Calculated properties

TM predicts that MoZr2Cd in P4/mmm, no. 123 has an electronic density of states near the Fermi level (within about 0.2 eV) of 0.863 states/eV per atom.
GGA-PBEsol predicts that Nb2CaLi2O7 in I4/mmm, no. 139 has a calculated Eg of 1.50 eV.
HSE predicts that Ag3Pt6Rh in P3m1, no. 156 has a net magnetization of 0.33 μB per atom.
PET-OMat-S (machine-learned potential) gives Pd2RuV in P4/mmm, no. 123 an average volume per atom of 14.2 A^3/atom.
r²SCAN gives VCu2AgSe4 in P-42m, no. 111 a harmonic average of the effective mass of holes over crystal directions of 0.646 m_0, a Hill-averaged shear modulus GH of 16.38 GPa, a Hill-averaged Young's modulus of 42.01 GPa, an elastic stiffness constant C11 of 68.12 GPa and an elastic stiffness constant C12 of 17.51 GPa.
r²SCAN predicts that Sc5HfN5 in C2/m (at 6 GPa) has an average volume per atom of 12.2 A^3/atom.
HSE gives Mg4Cd4S7Se in P3m1 an electron band mass of 0.22 m_0.
r²SCAN gives a freestanding sheet of MgCl2 (magnesium chloride) (+0.5% biaxial strain in its plane) a VBM depth below vacuum of 8.67 eV.